{"formula": "alpha-Al2O3", "sg": "R-3c", "case": "Mg in an interstitial position (Mg_i), charge +2", "xc": "HSE06 hybrid DFT", "on-site force constant of Mg (softest direction) [eV/Å²]": 19.3, "on-site force constant of Mg (intermediate direction) [eV/Å²]": 19.3, "on-site force constant of Mg (stiffest direction) [eV/Å²]": 36.5}
{"formula": "diamond (C)", "case": "substitutional Mg (Mg_C), charge -2", "xc": "HSE06 hybrid DFT", "remark": "from a small supercell, whose images affect the defect strongly", "on-site force constant of Mg (in any direction) [eV/Å²]": 33.9}